DFT results

At the r²SCAN level, an H atom (of a hydroxyl; nearest O at 0.964 and 2.50 Å; its O has In at 2.15 Å (which has 6 O), In at 2.19 Å (6 O), In at 2.48 Å (6 O)) at interstitial H (charge +1; as a hydroxyl; nearest metals In at 2.6 Å, Zn at 2.7 Å, In at 2.8 Å, Ga at 3.0 Å and In at 3.1 Å) in low-density non-crystalline InGaZnO₄ (mass density 5.53 g/cm³) (remark: such values missed their lab check, which had only other elements; a learned potential made the glass) shows a ²H QCC (C_Q) of 0.309 MHz and an EFG asymmetry parameter η of 0.03.